Relaxed structures from a DFT study of N on Ge's site at the perfect screw dislocation in Ge (Fd-3m)

They can include metastable forms and reference structures, such as a clean host or a free molecule. Learned potentials proposed many of the starting structures, and made any amorphous part.

The defect in the dipole's cell (Ge575N, charge +1), relaxed in r2SCAN:
576
Lattice="21.2816 -19.7002 2.0054 20.7081 19.7002 -2.014 0 0 16.0607" pbc="T T T"
Ge 30.173 10.243 -0.984
Ge 27.836 9.474 -0.758
Ge 13.864 6.912 -0.663
Ge 13.866 9.374 -0.735
Ge 16.18 10.224 -0.601
Ge 23.175 10.282 -0.565
Ge 16.175 12.693 -0.581
Ge 25.489 13.589 -0.609
Ge 18.552 6.14 -0.489
Ge 25.523 6.192 -0.543
Ge 20.868 6.979 -0.474
Ge 20.857 9.442 -0.527
Ge 23.168 12.747 -0.521
Ge 18.498 13.509 -0.489
Ge 25.53 3.732 -0.386
Ge 18.475 15.968 -0.36
Ge 23.225 2.891 -0.297
Ge 18.588 3.679 -0.336
Ge 20.781 16.822 -0.334
Ge 20.726 19.28 -0.077
Ge 16.448 0.377 -0.029
Ge 40.812 0.402 -0.02
Ge 14.19 -0.476 0.05
Ge 5.84 0.472 0.076
Ge 30.071 0.61 0.286
Ge 25.757 -3.66 0.419
Ge 14.115 -2.943 0.378
Ge 5.713 2.922 0.365
Ge 33.625 2.861 0.414
Ge 35.986 3.608 0.352
Ge 28.073 -2.806 0.568
Ge 8.045 3.676 0.625
Ge 11.835 -3.881 0.67
Ge 8.043 6.155 0.73
Ge 11.825 -6.303 0.752
Ge 30.46 -6.961 0.869
Ge 31.321 7.012 0.943
Ge 10.356 9.426 1.007
Ge 31.338 9.456 0.998
Ge 9.47 -6.995 1.092
Ge 10.357 6.958 1.089
Ge 32.771 -6.146 1.214
Ge 12.691 10.204 1.227
Ge 32.766 -3.662 1.303
Ge 28.975 6.295 1.266
Ge 26.676 10.289 1.298
Ge 7.069 -2.777 1.435
Ge 12.754 2.801 1.405
Ge 28.916 3.879 1.394
Ge 15.048 6.112 1.395
Ge 17.356 9.412 1.427
Ge 24.349 9.472 1.43
Ge 26.674 12.758 1.351
Ge 15.008 13.494 1.422
Ge 22.041 6.168 1.545
Ge 17.368 6.947 1.489
Ge 24.358 7.009 1.474
Ge 19.678 10.24 1.478
Ge 19.668 12.7 1.514
Ge 21.983 13.543 1.507
Ge 4.754 -3.641 1.554
Ge 35.096 -2.905 1.551
Ge 26.668 2.927 1.648
Ge 15.074 3.646 1.554
Ge 21.955 16.003 1.645
Ge 10.758 -0.569 1.677
Ge 19.76 2.858 1.712
Ge 22.066 3.704 1.698
Ge 34.974 -0.454 1.826
Ge 26.638 0.459 1.94
Ge 17.541 -0.455 2.041
Ge 24.382 -0.397 2.011
Ge 2.296 0.438 1.97
Ge 12.973 0.371 1.966
Ge 19.843 0.399 1.993
Ge 37.298 0.376 1.957
Ge 6.979 -0.34 2.106
Ge 19.98 -16.842 2.221
Ge 22.301 -15.99 2.264
Ge 22.239 -3.699 2.311
Ge 17.596 -2.917 2.284
Ge 37.223 2.825 2.296
Ge 22.306 -13.53 2.425
Ge 19.954 -7.006 2.444
Ge 15.288 -3.762 2.386
Ge 24.545 -2.845 2.359
Ge 4.529 3.74 2.37
Ge 17.634 -12.778 2.468
Ge 24.623 -12.689 2.505
Ge 17.639 -10.314 2.529
Ge 24.627 -10.225 2.545
Ge 19.956 -9.47 2.486
Ge 15.299 -6.224 2.527
Ge 22.267 -6.16 2.455
Ge 15.317 -13.624 2.555
Ge 26.954 -6.919 2.623
Ge 10.627 -2.896 2.617
Ge 32.532 3.641 2.647
Ge 12.976 -9.513 2.741
Ge 26.945 -9.379 2.686
Ge 12.987 -7.059 2.745
Ge 29.311 -3.647 2.696
Ge 29.291 -6.12 2.816
Ge 9.201 3.011 2.759
Ge 32.526 6.108 2.839
Ge 30.101 0.601 2.933
Ge 9.106 0.601 3.043
Ge 30.165 10.284 3.055
Ge 33.975 -7.04 3.218
Ge 8.3 -6.133 3.173
Ge 11.545 6.119 3.168
Ge 8.315 -3.658 3.284
Ge 31.623 -2.881 3.346
Ge 30.189 3.009 3.263
Ge 11.552 3.647 3.315
Ge 27.833 7.034 3.327
Ge 13.859 9.405 3.289
Ge 27.835 9.492 3.299
Ge 13.868 6.937 3.36
Ge 16.185 10.218 3.421
Ge 16.179 12.678 3.443
Ge 25.484 13.575 3.398
Ge 36.279 -3.747 3.548
Ge 18.545 6.136 3.526
Ge 25.517 6.206 3.489
Ge 20.865 6.972 3.543
Ge 20.853 9.436 3.489
Ge 23.172 10.274 3.452
Ge 23.165 12.738 3.493
Ge 18.496 13.511 3.526
Ge 3.549 -2.839 3.618
Ge 16.267 2.82 3.624
Ge 25.521 3.746 3.645
Ge 38.59 -2.912 3.666
Ge 23.226 2.895 3.739
Ge 18.581 3.671 3.683
Ge 18.48 15.97 3.653
Ge 20.783 16.823 3.684
Ge 38.545 -0.454 3.901
Ge 27.981 -0.337 3.886
Ge 3.388 -0.392 3.969
Ge 21.009 -0.421 4.032
Ge 16.311 0.369 3.996
Ge 23.292 0.437 4.008
Ge 33.969 0.379 3.974
Ge 40.843 0.4 3.962
Ge 20.711 19.279 3.959
Ge 13.991 -0.49 4.101
Ge 5.644 0.457 4.055
Ge 23.502 -16.806 4.248
Ge 18.833 -16.034 4.281
Ge 18.766 -3.733 4.309
Ge 21.073 -2.879 4.288
Ge 31.756 -0.56 4.297
Ge 21.139 -12.726 4.445
Ge 18.789 -6.195 4.446
Ge 25.75 -3.638 4.43
Ge 14.114 -2.942 4.392
Ge 5.708 2.923 4.376
Ge 36.059 3.636 4.385
Ge 18.822 -13.572 4.451
Ge 25.802 -13.502 4.515
Ge 21.137 -10.262 4.495
Ge 23.456 -9.418 4.538
Ge 16.475 -7.036 4.523
Ge 23.454 -6.953 4.488
Ge 28.065 -2.774 4.55
Ge 14.152 -12.801 4.62
Ge 16.473 -9.499 4.555
Ge 25.773 -6.107 4.586
Ge 11.78 -3.693 4.647
Ge 33.739 2.8 4.556
Ge 28.123 -12.683 4.692
Ge 14.158 -10.344 4.698
Ge 28.125 -10.225 4.709
Ge 7.986 3.863 4.676
Ge 11.782 -6.175 4.756
Ge 7.996 6.283 4.761
Ge 30.465 -6.981 4.889
Ge 31.361 6.943 4.926
Ge 30.454 -9.442 4.963
Ge 10.36 9.436 5.024
Ge 31.354 9.409 4.987
Ge 9.461 -6.957 5.133
Ge 10.35 6.973 5.098
Ge 32.82 -6.291 5.217
Ge 32.835 -3.871 5.287
Ge 29.043 6.15 5.273
Ge 12.689 10.216 5.275
Ge 26.659 10.316 5.326
Ge 7.078 -2.823 5.422
Ge 29.058 3.671 5.402
Ge 15.045 6.095 5.409
Ge 17.357 9.406 5.448
Ge 26.655 12.772 5.378
Ge 15.016 13.485 5.449
Ge 12.761 2.76 5.452
Ge 17.365 6.939 5.509
Ge 24.353 7.008 5.503
Ge 24.344 9.472 5.453
Ge 19.678 10.241 5.494
Ge 19.671 12.704 5.528
Ge 21.988 13.548 5.522
Ge 4.756 -3.662 5.559
Ge 35.119 -2.943 5.563
Ge 26.725 2.925 5.642
Ge 15.077 3.624 5.574
Ge 22.037 6.172 5.567
Ge 9.072 0.551 5.686
Ge 19.762 2.862 5.733
Ge 22.072 3.711 5.728
Ge 21.963 16.011 5.66
Ge 35.202 -0.486 5.869
Ge 26.846 0.474 5.917
Ge 17.54 -0.456 6.009
Ge 6.858 -0.391 5.974
Ge 24.525 -0.385 6.018
Ge 2.298 0.436 6.036
Ge 19.823 0.402 5.983
Ge 37.458 0.367 5.966
Ge 12.852 0.323 6.13
Ge 20.044 -16.845 6.245
Ge 22.347 -15.995 6.283
Ge 22.255 -3.685 6.33
Ge 17.588 -2.914 6.292
Ge 37.297 2.813 6.3
Ge 22.324 -13.534 6.439
Ge 15.283 -3.764 6.407
Ge 24.568 -2.834 6.384
Ge 4.542 3.743 6.387
Ge 17.652 -12.764 6.487
Ge 24.638 -12.69 6.52
Ge 17.65 -10.301 6.547
Ge 19.967 -9.457 6.505
Ge 19.963 -6.994 6.464
Ge 15.3 -6.225 6.536
Ge 22.279 -6.148 6.474
Ge 15.334 -13.604 6.588
Ge 24.632 -10.229 6.56
Ge 26.953 -6.945 6.631
Ge 9.195 2.878 6.626
Ge 12.978 -9.508 6.728
Ge 26.957 -9.411 6.694
Ge 12.978 -7.046 6.713
Ge 29.278 -3.654 6.68
Ge 32.525 3.621 6.718
Ge 29.276 -6.125 6.823
Ge 10.626 -3.025 6.78
Ge 31.736 -0.605 6.941
Ge 32.532 6.091 6.868
Ge 10.722 -0.614 7.063
Ge 30.193 10.208 7.073
Ge 8.281 -6.134 7.214
Ge 31.633 -3.015 7.213
Ge 11.524 6.113 7.175
Ge 33.975 -7.026 7.289
Ge 8.275 -3.661 7.343
Ge 11.507 3.638 7.297
Ge 27.859 7.016 7.292
Ge 13.866 9.369 7.301
Ge 27.845 9.469 7.281
Ge 30.227 2.889 7.433
Ge 13.861 6.908 7.37
Ge 16.182 10.212 7.44
Ge 25.485 13.592 7.428
Ge 18.55 6.142 7.544
Ge 25.542 6.19 7.498
Ge 20.853 9.445 7.507
Ge 23.172 10.285 7.47
Ge 16.181 12.676 7.468
Ge 23.164 12.75 7.513
Ge 18.499 13.506 7.544
Ge 36.291 -3.76 7.567
Ge 3.568 -2.841 7.628
Ge 16.278 2.826 7.649
Ge 20.866 6.982 7.562
Ge 38.598 -2.924 7.685
Ge 18.583 3.681 7.7
Ge 25.6 3.731 7.675
Ge 18.48 15.965 7.676
Ge 20.784 16.821 7.7
Ge 33.895 0.306 7.82
Ge 23.272 2.896 7.751
Ge 38.564 -0.476 7.953
Ge 3.524 -0.391 7.995
Ge 20.992 -0.416 8.021
Ge 27.873 -0.377 8.047
Ge 16.446 0.377 8.004
Ge 23.298 0.434 7.977
Ge 40.834 0.397 7.997
Ge 20.725 19.277 7.956
Ge 14.188 -0.478 8.083
Ge 5.84 0.472 8.107
Ge 23.521 -16.805 8.279
Ge 18.883 -16.026 8.29
Ge 18.761 -3.726 8.321
Ge 21.068 -2.875 8.3
Ge 30.092 0.56 8.341
Ge 25.766 -3.653 8.449
Ge 14.114 -2.945 8.41
Ge 5.711 2.922 8.397
Ge 36.106 3.598 8.362
Ge 18.843 -13.567 8.465
Ge 25.806 -13.498 8.542
Ge 21.154 -12.721 8.455
Ge 21.146 -10.26 8.51
Ge 16.467 -7.035 8.541
Ge 23.459 -6.954 8.505
Ge 18.783 -6.19 8.461
Ge 33.811 2.715 8.522
Ge 14.152 -12.792 8.645
Ge 16.472 -9.499 8.572
Ge 23.462 -9.416 8.552
Ge 25.779 -6.116 8.599
Ge 28.086 -2.802 8.595
Ge 14.147 -10.321 8.714
Ge 11.833 -3.883 8.702
Ge 8.043 3.676 8.656
Ge 28.119 -12.659 8.76
Ge 28.125 -10.204 8.755
Ge 11.826 -6.305 8.785
Ge 8.041 6.156 8.761
Ge 30.464 -6.958 8.901
Ge 30.46 -9.428 8.982
Ge 31.406 6.864 9.008
Ge 10.356 9.428 9.039
Ge 31.384 9.359 9.034
Ge 9.479 -7.017 9.138
Ge 10.356 6.959 9.12
Ge 32.78 -6.16 9.249
Ge 32.789 -3.679 9.341
Ge 29.025 6.263 9.292
Ge 12.692 10.203 9.263
Ge 26.68 10.283 9.332
Ge 12.748 2.8 9.435
Ge 15.045 6.11 9.427
Ge 26.674 12.754 9.382
Ge 7.064 -2.773 9.471
Ge 29.138 3.852 9.459
Ge 17.364 6.945 9.524
Ge 24.364 7.007 9.507
Ge 17.355 9.408 9.467
Ge 24.351 9.47 9.459
Ge 19.674 10.243 9.511
Ge 15.006 13.498 9.464
Ge 21.979 13.545 9.542
Ge 4.75 -3.638 9.59
Ge 35.124 -2.939 9.576
Ge 15.066 3.645 9.584
Ge 22.046 6.168 9.575
Ge 19.665 12.704 9.55
Ge 10.754 -0.57 9.708
Ge 19.767 2.859 9.739
Ge 26.81 2.923 9.694
Ge 22.076 3.705 9.726
Ge 21.951 16.005 9.682
Ge 35.021 -0.495 9.85
Ge 37.34 0.346 9.944
Ge 24.399 -0.39 10.043
Ge 2.295 0.439 10.003
Ge 12.969 0.37 9.996
Ge 19.845 0.4 10.023
Ge 26.664 0.456 9.978
Ge 17.542 -0.454 10.072
Ge 6.975 -0.337 10.142
Ge 20.06 -16.846 10.264
Ge 22.356 -15.984 10.302
Ge 22.247 -3.694 10.341
Ge 17.595 -2.916 10.316
Ge 37.313 2.786 10.292
Ge 15.287 -3.763 10.419
Ge 24.555 -2.84 10.389
Ge 4.539 3.743 10.41
Ge 22.318 -13.524 10.461
Ge 17.656 -12.777 10.498
Ge 24.633 -12.678 10.539
Ge 19.964 -9.466 10.517
Ge 19.958 -7.002 10.476
Ge 22.273 -6.156 10.486
Ge 15.344 -13.632 10.592
Ge 17.648 -10.312 10.562
Ge 24.638 -10.213 10.578
Ge 15.3 -6.225 10.562
Ge 10.624 -2.897 10.647
Ge 26.957 -9.361 10.717
Ge 26.973 -6.896 10.654
Ge 29.356 -3.594 10.727
Ge 12.988 -9.514 10.776
Ge 12.986 -7.06 10.779
Ge 29.315 -6.083 10.846
Ge 9.198 3.011 10.791
Ge 32.864 3.404 10.848
Ge 30.097 0.61 10.99
Ge 32.624 5.963 10.956
Ge 9.104 0.601 11.076
Ge 30.181 10.247 11.068
Ge 8.301 -6.138 11.203
Ge 11.544 6.119 11.199
Ge 33.977 -7.041 11.257
Ge 8.314 -3.66 11.314
Ge 11.549 3.647 11.346
Ge 13.859 9.405 11.323
Ge 27.847 9.469 11.32
Ge 31.69 -2.791 11.367
Ge 30.375 2.983 11.417
Ge 13.867 6.937 11.392
Ge 27.86 7.008 11.354
Ge 25.484 13.576 11.425
Ge 25.533 6.197 11.512
Ge 20.852 9.436 11.517
Ge 16.182 10.223 11.457
Ge 23.171 10.274 11.479
Ge 16.173 12.686 11.483
Ge 23.164 12.738 11.522
Ge 36.276 -3.739 11.596
Ge 18.544 6.133 11.554
Ge 20.862 6.973 11.568
Ge 18.491 13.517 11.562
Ge 38.589 -2.914 11.701
Ge 3.545 -2.835 11.653
Ge 16.263 2.818 11.65
Ge 18.576 3.669 11.705
Ge 25.563 3.737 11.656
Ge 18.469 15.979 11.696
Ge 20.775 16.825 11.721
Ge 23.252 2.893 11.753
Ge 38.539 -0.456 11.933
Ge 27.985 -0.342 11.934
Ge 34.105 0.624 11.917
N 34.219 2.541 11.896
Ge 3.381 -0.39 12.005
Ge 16.308 0.368 12.025
Ge 23.297 0.436 12.037
Ge 40.836 0.397 11.995
Ge 20.694 19.281 11.999
Ge 13.988 -0.492 12.131
Ge 21.012 -0.421 12.06
Ge 5.638 0.462 12.09
Ge 35.886 3.426 12.245
Ge 23.516 -16.806 12.296
Ge 18.891 -16.039 12.302
Ge 18.768 -3.735 12.34
Ge 21.074 -2.88 12.318
Ge 31.867 -0.415 12.3
Ge 14.111 -2.943 12.423
Ge 5.708 2.926 12.416
Ge 18.821 -13.584 12.489
Ge 25.806 -13.498 12.549
Ge 21.137 -12.728 12.481
Ge 21.136 -10.266 12.529
Ge 23.456 -6.954 12.519
Ge 18.789 -6.198 12.477
Ge 25.758 -3.637 12.459
Ge 14.17 -12.797 12.646
Ge 16.476 -9.505 12.587
Ge 23.456 -9.418 12.57
Ge 16.477 -7.041 12.557
Ge 25.776 -6.105 12.617
Ge 28.076 -2.776 12.585
Ge 28.126 -12.677 12.724
Ge 14.165 -10.342 12.733
Ge 28.13 -10.217 12.74
Ge 11.778 -3.696 12.677
Ge 7.987 3.865 12.712
Ge 11.781 -6.177 12.785
Ge 7.998 6.286 12.792
Ge 30.469 -6.964 12.919
Ge 30.458 -9.429 12.993
Ge 31.387 6.922 12.99
Ge 31.353 9.391 13.01
Ge 9.467 -6.982 13.148
Ge 10.352 6.978 13.128
Ge 10.361 9.441 13.053
Ge 32.818 -6.26 13.243
Ge 32.826 -3.832 13.313
Ge 29.056 6.125 13.306
Ge 12.688 10.229 13.302
Ge 26.661 10.31 13.342
Ge 7.076 -2.818 13.448
Ge 15.046 6.094 13.438
Ge 26.658 12.767 13.399
Ge 12.762 2.761 13.482
Ge 29.058 3.644 13.481
Ge 17.366 6.938 13.538
Ge 24.35 7.006 13.519
Ge 17.358 9.404 13.477
Ge 24.345 9.469 13.474
Ge 19.679 10.24 13.523
Ge 14.997 13.533 13.466
Ge 4.757 -3.662 13.587
Ge 35.079 -2.841 13.563
Ge 15.078 3.624 13.603
Ge 22.035 6.17 13.588
Ge 19.672 12.704 13.558
Ge 21.989 13.548 13.552
Ge 9.072 0.553 13.718
Ge 19.757 2.859 13.748
Ge 26.714 2.921 13.677
Ge 22.065 3.708 13.732
Ge 21.963 16.011 13.69
Ge 35.173 -0.344 13.903
Ge 17.538 -0.458 14.036
Ge 6.857 -0.388 14.003
Ge 24.52 -0.392 14.049
Ge 19.822 0.4 14.009
Ge 37.465 0.366 14.016
Ge 26.838 0.472 13.959
Ge 2.285 0.436 14.072
Ge 12.852 0.324 14.161
Ge 20.033 -16.849 14.294
Ge 22.34 -15.997 14.327
Ge 17.587 -2.917 14.32
Ge 37.136 2.794 14.301
Ge 15.282 -3.766 14.436
Ge 22.249 -3.697 14.359
Ge 24.564 -2.843 14.413
Ge 4.534 3.742 14.424
Ge 22.321 -13.536 14.474
Ge 17.578 -12.856 14.521
Ge 19.936 -9.495 14.535
Ge 19.947 -7.021 14.494
Ge 22.267 -6.165 14.504
Ge 32.36 3.639 14.546
Ge 15.225 -13.741 14.613
Ge 24.636 -12.691 14.553
Ge 17.611 -10.363 14.579
Ge 24.631 -10.23 14.591
Ge 15.298 -6.228 14.566
Ge 26.956 -9.409 14.726
Ge 12.977 -7.049 14.742
Ge 26.954 -6.942 14.663
Ge 29.278 -3.645 14.717
Ge 9.2 2.879 14.657
Ge 12.972 -9.512 14.759
Ge 10.627 -3.024 14.809
Ge 29.276 -6.117 14.855
Ge 31.737 -0.547 14.944
Ge 32.453 6.068 14.989
Ge 10.723 -0.613 15.093
Ge 8.28 -6.133 15.224
Ge 31.622 -2.965 15.232
Ge 11.526 6.115 15.204
Ge 33.966 -7.008 15.314
Ge 11.511 3.64 15.327
Ge 27.839 7.02 15.304
Ge 8.276 -3.662 15.361
Ge 36.251 -3.693 15.579
Ge 30.194 2.98 15.569
Ge 38.576 -2.907 15.724
Ge 3.569 -2.841 15.656
Ge 16.282 2.826 15.676
Ge 33.84 0.418 15.877
Ge 38.538 -0.459 16.021
Ge 3.523 -0.391 16.023
Ge 20.984 -0.423 16.049
Ge 23.286 0.429 16.003
Ge 27.871 -0.374 16.086
Ge 23.507 -16.805 16.322
Ge 18.769 -16.037 16.293
Ge 18.757 -3.734 16.349
Ge 21.064 -2.883 16.328
Ge 18.814 -13.583 16.496
Ge 21.132 -12.735 16.483
Ge 21.132 -10.273 16.539
Ge 23.45 -6.964 16.534
Ge 18.775 -6.2 16.49
Ge 25.805 -13.499 16.573
Ge 16.453 -9.518 16.6
Ge 23.45 -9.426 16.581
Ge 16.461 -7.049 16.568
Ge 25.77 -6.124 16.629
Ge 14.073 -12.829 16.681
Ge 14.13 -10.35 16.738
Ge 28.118 -12.66 16.79
Ge 28.124 -10.206 16.785
Ge 30.459 -9.429 17.011
